| compound | case | method | remark | Hf 4f7/2 BE shift from Hf with 4 bonded Cl neighbors in HfCl4 vapor [eV] |
|---|---|---|---|---|
| amorphous HfO2 with 6.7 OH groups/nm² | Hf atom (bonded to 4 Cl, and to 2 O of the surface) of intact adsorbed HfCl4, coverage 0.84 per nm² | PBEsol ΔSCF on r2SCAN+rVV10 geometries | not checked against measurements; one small patch, and a learned potential made the glass; less sure for a transition metal in a compound | -2.58 |